Computed values

crystal  system  theory  remark  result
α-cristobalite SiO2(101) with 4.9 single silanols per nm²  etch step (*CH2)(*O)2SiF + H(g) → (*O)2SiHF + *CH2• (H• breaking the Si-C back bond, from the Si side; CH2 in place of one of the site's O neighbours), 1.63 nm² cell  transition-state theory on HSE06-D3(BJ)//r2SCAN+rVV10  this method missed its lab check on barriers; semilocal DFT tends to lower or remove radicals' barriers  log10 r (r in s⁻¹ per free site) from the gas phase at 1 Torr, 25 °C -12.4; log10 r (r in s⁻¹ per free site) from the gas phase at 1 Torr, 250 °C -5.1; log10 r (r in s⁻¹ per free site) from the gas phase at 1 Torr, 600 °C -1.3
clean silicon (001) surface with a 2×1 reconstruction  reaction Si3H8(g) → Si3H7* + H* (dissociative adsorption) at the two atoms of one dimer (bare Si and bare Si), 2.36 nm² cell  transition-state theory on HSE06-D3(BJ)//r2SCAN+rVV10  r2SCAN+rVV10 missed its lab check on barriers; a lower path may exist  log10 r (r in s⁻¹ per free site), from the gas phase at 1 Torr and 600 °C 4.3; log10 r (r in s⁻¹ per free site), from the gas phase at 1 Torr and 800 °C 3.5; log10 r (r in s⁻¹ per free site), from the gas phase at 1 Torr and 1000 °C 3.0; log10 k_ads→TS (k in s⁻¹) at 400 °C 10.1; log10 k_ads→TS (k in s⁻¹) at 600 °C 10.4; log10 k_ads→TS (k in s⁻¹) at 800 °C 10.6